Calculated properties

HSE06 gives the copper–strontium complex (Cuᵢ–Sr(Hf)) in monoclinic HfO₂ (P2₁/c) (charge 0, spin 1/2, about C1 symmetry, nucleus: O with 1 Cu at 1.93 Å and 3 Hf at 2.12 to 2.21 Å, 1.93 Å from the atom with the most spin) (remark: the sign means little, as η is near 1) an e²qQ/h for ¹⁷O of -3.13 MHz and a η of 0.90.
r2SCAN on HSE06 geometries predicts that the niobium–gallium complex (Nb(Zr)–Ga(Zr)) in monoclinic ZrO₂ (P2₁/c) (charge +1, spin 1/2, about C1 symmetry, nucleus: O with 3 Zr at 2.04 to 2.18 Å, 2.94 Å from the atom with the most spin) (remark: a lower, rearranged state exists) has an e²qQ/h for ¹⁷O of -1.02 MHz and an integrated spin magnetization in the atom's Voronoi volume of 0.032 electrons.
r2SCAN on HSE06 geometries predicts that an osmium-on-magnesium substitution in rock-salt MgO (charge +2, spin 1, about D4h symmetry, nucleus: O with 1 Os at 2.05 Å and 5 Mg at 2.14 to 2.21 Å, 2.05 Å from the atom with the most spin, mean of 4 alike) has an e²qQ/h for ¹⁷O of -4.45 MHz and an integrated spin magnetization in the atom's Voronoi volume of 0.053 electrons.
r2SCAN on HSE06 geometries gives La on Hf's site next to Si on Hf's site in HfSiO4 (I41/amd) (charge -2, spin 1/2, about C1 symmetry, nucleus: O with 1 Si at 1.60 Å and 1 Hf at 2.10 Å, 2.6 Å from the atom with the most spin) an e²qQ/h for ¹⁷O of -2.52 MHz and an integrated spin magnetization in the atom's Voronoi volume of 0.045 electrons.
r2SCAN on HSE06 geometries predicts that the silicon–gallium complex (Si(Al)–Ga(Al)) in alpha-Al₂O₃ (charge 0, spin 1/2, about C3 symmetry, nucleus: O with 3 Al at 1.81 to 1.91 Å and 1 Ga at 1.96 Å, 1.96 Å from the atom with the most spin, mean of 3 alike) (remark: this charge is never the stable one) has an e²qQ/h for ¹⁷O of 1.72 MHz and an integrated spin magnetization in the atom's Voronoi volume of 0.112 electrons.